Task: estimate the r²SCAN result for LuGa4AlP6 [P3m1] (remark: without LO-TO splitting).
Answer: top zone-centre optical mode 455 cm^-1

Task: estimate the r²SCAN result for KFeO3 [R3] (remark: without LO-TO splitting).
Answer: top zone-centre optical mode 676 cm^-1

Q: What does GGA-PBEsol give for BaNiO3 [P63mc] (-1% biaxial strain in the (0001) plane) (remark: without LO-TO splitting)?
A: The top zone-centre optical mode is 644 cm^-1.

Task: estimate the PET-MAD-S 1.6 (machine-learned potential) result for CaAg4P2 [Cmmm] (+1.6% biaxial strain in the (001) plane) (remark: without LO-TO splitting).
Answer: top zone-centre optical mode 344 cm^-1